Task: estimate the r2SCAN+rVV10 result for I6In2PuTl (R3, #146).
Answer: nearest neighbours (Pu–I) 3.09 Å, nearest neighbours (Tl–I) 3.40 Å and nearest neighbours (In–I) 3.42 Å

Task: estimate the r2SCAN result for AsF5Fr2O (I4mm, #107).
Answer: mean electron mass 0.69 m_e

Task: estimate the r2SCAN+rVV10 result for Al2Te3 (R3, #146).
Answer: volume 31.6 Å³/atom

Q: What does r2SCAN give for As2BiZr5 (I4/mcm, #140)?
A: The resistivity times mean free path along worst axis is 36.9 ×10⁻¹⁶ Ω m².